Computed values

| compound | system | theory | remark | result |
|---|---|---|---|---|
| cleavage of the Si–O bond by aqueous F⁻ in the Si(OH)2F-OSiH3 cluster model of SiO2 | no added explicit water, 1 mol L⁻¹ etchant, associative reaction path | PBE0-D3(BJ)/SMD//B3LYP-D4 | this method missed its lab check; the change with temperature is unreliable; with so few waters the barrier may be far off | log10 of the Eyring rate per bond in s⁻¹ (80 °C, 1 mol/L of etchant) 3.2 |
| HF-induced splitting of Ge(OH)-OGeOH (GeO model cluster) at its Ge–O bond under aqueous conditions | 1 M etchant, 3 more waters treated explicitly, associative channel | LC-ωPBE-D3(BJ)/SMD//B3LYP-D4 | this method missed its lab check; the change with temperature is unreliable; rough, as its top isn't a saddle | log10 of the Eyring rate per bond in s⁻¹ (80 °C, 1 mol/L of etchant) 7.7 |
| the aqueous oxidation of the Si-Ge bond of Si(OH)2-Ge on an edge of a ten-atom cage cut from silicon and capped with H, as on a (100) face, with Si elsewhere (a cluster model of SiGe) by HO2⁻ | 3 further explicit waters, etchant at 1 mol/L, multistep oxidation | LC-ωPBE-D3(BJ)/SMD//B3LYP-D4 | this method missed its lab check; the change with temperature is unreliable; ωB97M-V's barriers for Ge and SiGe are far above those from measured etch rates | log10 of the Eyring rate per bond in s⁻¹ (80 °C, 1 mol/L of etchant) 4.6 |
| breaking of the silicon–silicon bond in SiH3-SiH3 (a molecular model of silicon) by the HF2⁻ ion in water | microsolvated with 1 extra H2O, 1 mol·L⁻¹ etchant, associative (via adduct) | DLPNO-CCSD(T)/CBS//B3LYP-D4 plus ωB97M-V/SMD solvation | this method missed its lab check; the change with temperature is unreliable; with so few waters the barrier may be far off | log10 of the Eyring rate per bond in s⁻¹ (80 °C, 1 mol/L of etchant) -4.0 |
| wet-chemical oxidation by aqueous ClO⁻ of the Si-Si bond of SiHF-Si on a Si(100)-like edge of a 10-atom Si cage cluster passivated with H | 1 M etchant, +3 explicit H2O, multi-step oxidation | ωB97M-V/C-PCM//B3LYP-D4 | this method missed its lab check; the change with temperature is unreliable; only the oxidant's O transfer was searched, and its Cl transfer may be much faster | log10 of the Eyring rate per bond in s⁻¹ (80 °C, 1 mol/L of etchant) 5.7 |
| Si–N bond cleavage in the silicon oxynitride cluster model Si(OSiH3)(NH2)2-NHSiH3 by H2F3⁻ in aqueous solution | 1 M etchant, 3 more waters treated explicitly, associative channel | r2SCAN-D4/SMD//B3LYP-D4 | this method missed its lab check; the change with temperature is unreliable; probably overstates the barrier, as another protonated group would leave first; ωB97M-V's Si-N barriers are far below those from measured etch rates | log10 of the Eyring rate per bond in s⁻¹ (80 °C, 1 mol/L of etchant) 4.5 |
| H3PO4-induced splitting of Ge(OH)3-OGe(OH)3 (GeO2 model cluster) at its Ge–O bond under aqueous conditions | no added explicit water, 1 mol L⁻¹ etchant, associative reaction path | r2SCAN-D4/SMD//B3LYP-D4 | this method missed its lab check; the change with temperature is unreliable | log10 of the Eyring rate per bond in s⁻¹ (80 °C, 1 mol/L of etchant) 7.6; log10 of the Eyring rate per bond in s⁻¹ (160 °C, 1 mol/L of etchant) 7.5 |
| Ge–Ge bond scission by HF2⁻ in water for the germanium model cluster Ge(GeH3)(OH)2–GeH3 | microsolvated with 1 extra H2O, 1 mol·L⁻¹ etchant, associative (via adduct) | r2SCAN-D4/SMD//B3LYP-D4 | this method missed its lab check; the change with temperature is unreliable; with so few waters the barrier may be far off; ωB97M-V's barriers for Ge and SiGe are far above those from measured etch rates | log10 of the Eyring rate per bond in s⁻¹ (80 °C, 1 mol/L of etchant) -4.2 |
| the aqueous cleavage of the Si-H bond of SiH(GeH3)F-H (a cluster model of SiGe) by OH⁻ | 3 further explicit waters, etchant at 1 mol/L, associative path | LC-ωPBE-D3(BJ)/SMD//B3LYP-D4 | this method missed its lab check; the change with temperature is unreliable; rough, as its top isn't a saddle | log10 of the Eyring rate per bond in s⁻¹ (80 °C, 1 mol/L of etchant) 6.3 |
| Si–Si bond oxidation in Si(OH)3-SiH(SiH3)2 (Si cluster model) by aqueous HO2⁻ | 1 M etchant, +3 explicit H2O, multi-step oxidation | LC-ωPBE-D3(BJ)/SMD//B3LYP-D4 | this method missed its lab check; the change with temperature is unreliable | log10 of the Eyring rate per bond in s⁻¹ (80 °C, 1 mol/L of etchant) 3.7 |
| aqueous-phase scission of the silicon–germanium bond in Si(OH)3-Ge(GeH3)3 (a molecular model for SiGe) by the OH⁻ ion | 1 M etchant, 3 more waters treated explicitly, associative channel | LC-ωPBE-D3(BJ)/SMD//B3LYP-D4 | this method missed its lab check; the change with temperature is unreliable; ωB97M-V's barriers for Ge and SiGe are far above those from measured etch rates | log10 of the Eyring rate per bond in s⁻¹ (80 °C, 1 mol/L of etchant) 4.8 |
| the aqueous cleavage of the Ge-O bond of Ge(OGeH3)2(OH)-OGeH3 (a cluster model of GeO2) by OH⁻ | 3 further explicit waters, etchant at 1 mol/L, associative path | r2SCAN-D4/SMD//B3LYP-D4 | this method missed its lab check; the change with temperature is unreliable | log10 of the Eyring rate per bond in s⁻¹ (80 °C, 1 mol/L of etchant) 7.0 |